Simulation summary

1. Ni3Ag5 (space group Cmmm, #65), spins ferromagnetic: DFT-PBEsol (remark: doubtful) spin polarization P close to the Fermi level -23.06 %
2. Ti2CrIr2NiIn2 (space group P-4m2, #115): DFT-r2SCAN (remark: doubtful) net spin moment 0.25 μ_B/atom
3. Ag2SiTe3 (space group Imm2, #44), +0.75% uniaxial strain along [100]: DFT-r2SCAN longest Te–X distance (X = first-shell neighbor) 2.800 Å
4. α-Ga2O3: DFT-HSE06 theoretical Eg^dir 4.854 eV; vs observed: smallest direct gap 5.32 eV (corundum)